amorphous Al2O3 network, reaction Al-O + CH3OH → Al-OCH3 + H-O of one molecule with one Al-O bond, for one 1.81 Å bond chosen as representative, with 4 O around the Al under attack and 4 Al around the leaving O, at 105°, 106° and 109° to the bond; r2SCAN+rVV10 (remark: this method missed its lab check on reaction energies; a learned potential made the glass; other bonds change too; the search is unsure in glasses with a metal; includes a lasting rearrangement of the glass); free energy of reaction (each gas at 1 bar, 25 °C): 4.93 eV; free energy of reaction (each gas at 1 bar, 400 °C): 5.76 eV; free energy of reaction (each gas at 1 bar, 900 °C): 6.82 eV
gas-phase ion-pair formation e⁻ + Ta(NtBu)(OH) → Ta(OH)⁻ + NtBu⁺ (rearranged) + e⁻; r2SCAN-D4//ωB97X-D3(BJ) (remark: not checked against measurements); thermochemical threshold energy at 0 K: 11.43 eV
β-silicon nitride, interstitial Si (Si(i)), most stable geometry for each charge state; DD-r2SCAN (remark: the spin is unsure; not checked against measurements); lowest principal value of the elastic dipole (positive if it expands the crystal) (charge 0): 0.8 eV; middle principal value of the elastic dipole (positive if it expands the crystal) (charge 0): 7.6 eV; highest principal value of the elastic dipole (positive if it expands the crystal) (charge 0): 18.2 eV
amorphous multicomponent oxide with In, Ga and Zn cations in a mole ratio of 1:4:1, O atom (bonded to 1 In, 1 Ga and 1 Zn; 2.76 Å from the defect) at an O vacancy holding two H (charge +2; as one H on metal and a hydroxyl; the missing O was bonded to 3 Ga; nearest metals Ga at 1.8 Å, Ga at 2.4 Å, Ga at 2.8 Å, Ga at 2.9 Å and Ga at 3.1 Å); r²SCAN (remark: not checked against measurements; a learned potential made the glass; without the cell's charged background, about 0.2 eV higher per unit of positive charge; with the core hole its sign may differ); initial-state O 1s binding-energy shift (relative to its element's mean in the defect-free film): -0.28 eV; initial-state O 1s binding-energy shift (relative to the same atom without the defect): 0.04 eV
Si27C18O45H54 supercell representing low-k OSG (SiCOH) with 2 terminal methyls per 3 Si, one NO molecule, diffusion bottleneck in a single cell, its center 1.71 Å from the closest atom of the guest-free glass, closest contact d(O–H) = 2.52 Å; transition-state theory on r2SCAN+rVV10 (remark: not checked against measurements; the glass is a bond-switching model; the search can miss sites where the gas takes an electron or reacts; what the saddle joins is unconfirmed; the top is approximate, as no saddle converged; uncertain by an order of magnitude or more; a real film may be far more permeable); log10 of the permeability in mol/(m s Pa) (that cell's, dilute gas, 25 °C): -16.2; log10 of the permeability in mol/(m s Pa) (that cell's, dilute gas, 200 °C): -15.6; log10 of the permeability in mol/(m s Pa) (that cell's, dilute gas, 400 °C): -15.2
interstitial N at the coincidence interface of Si-terminated CoSi2(111) with N-terminated WC-type TaN(0001), 1 solute per 0.86 nm², 7:12 surface unit cell match, twist angle 10.9°, TaN strain -2.2% and -2.2%; r²SCAN (remark: not checked against measurements; an idealized interface, with no sites tried inside the TaN; a lower structure may exist; the clean interface may be only metastable; the conductor would break within itself first; the fracture surfaces are metastable); free-surface segregation energy from an interstitial site in bulk CoSi2 (negative if bound) (solute on the CoSi2 fracture surface): -1.20 eV
GaN(10-10), with one OH on each top Ga and one H on each top N, etch step *Ga + *NH + HCl(g) + H2O(g) → *Ga-Cl + *NH-H + H2O(g) (HCl splitting its H-Cl bond over Ga and NH, with H2O as the proton's relay), 0.99 nm² cell; r2SCAN+rVV10; highest occupied level of the slab (after the step, with any gaseous product gone, relative to vacuum): -6.86 eV; lowest unoccupied level of the slab (after the step, with any gaseous product gone, relative to vacuum): -3.98 eV; change in the cell's outward dipole (after the step, with any gaseous product gone, from the surface before the step): -0.18 e Å
clean In2O3(111), bixbyite (D5_3) structure, reaction In(tfac)2* + Htfac(g) → In(tfac)3* + H* (on O) (tfac = trifluoroacetylacetonate) at a top In atom (originally bonded to 5 O), lateral cell area of 1.78 nm²; rev-vdW-DF2//r2SCAN+rVV10 (remark: not checked against measurements; a state may be metastable; crowded by its periodic images); reaction energy of the ligand's uptake: -1.09 eV